Simulation summary

Sn2CaBaO6 (Imm2) / MACE-MPA-0 (machine-learned potential) / lowest optical phonon at the zone centre (negative if imaginary) -87.01 cm⁻¹
ScInGa2O6 (P-3m1), -3% biaxial strain in the (10-10) plane / PBEsol (remark: without LO-TO splitting) / highest zone-center phonon 715 cm-1
WMoSe4, sheet / PBE0@PBE / theoretical band gap 2.68 eV
AlGaPSb (R3m), (10-10) in-plane biaxial strain of +1.5% / PBE / energy relative to the unstrained cell 4.597 meV/atom / mean in-plane stress, positive in tension 1.853 GPa
Sc2Ge2Te5 (P-3m1) / HSE06 / theoretical smallest direct gap 1.068 eV
PtWS2Te2 (P3m1) / PBE (remark: doubtful: it includes the strain energy of another functional's geometry) / formation energy -0.25 eV/atom
CoCu2Ni (Cmmm) / EAM (force field) (remark: without LO-TO splitting) / highest zone-center phonon 306 cm-1
ZnHgSeTe (R3m), (10-10) in-plane biaxial strain of -1% / PET-MAD-S 1.6 (machine-learned potential) / energy relative to the unstrained cell 1.354 meV/atom / mean in-plane stress, positive in tension -0.766 GPa
NbMo3N4 (P-6m2), P-6m2 order with 6% unlike pairs / PBEsol (remark: doubtful: it includes the strain energy of another functional's geometry) / energy relative to the P-3m1 order -0.065 meV/atom
ScAlO3 (R-3c), at 15 GPa / r2SCAN / theoretical band gap 4.62 eV
Sn5MgAs4 (P-42m) / PET-OMAD-S (machine-learned potential) / formation energy 0.12 eV/atom
NiMgTe4 (P21/c) / rSCAN / density of states within about 0.4 eV of the Fermi level 0.477 states/eV per atom
tetrataenite (NiFe) / PBEsol / density of states within about 0.2 eV of the Fermi level 0.627 states/eV per atom / spin polarisation near the Fermi level -31.97 % / largest spin moment on one atom 2.516 μB [experiment: Fe0.5Ni0.5 (alloy, Fm-3m): ordered moment = 2.54 μB (single crystal, for Fe, 300 K, disordered, neutron scattering)]
vacancy-ordered double perovskite rubidium hexachlorotellurate, (001) in-plane biaxial strain of -3.6% / PET-MAD-S 1.6 (machine-learned potential) / energy relative to the unstrained cell 6.914 meV/atom / mean in-plane stress, positive in tension -1.156 GPa
niobium disulphide (NbS2), two-dimensional (2D) nanosheet / PW91+SOC / theoretical band gap 0.00 eV
PtHfSi2 (Pmc21) / PBE / volume 16.6 Å³/atom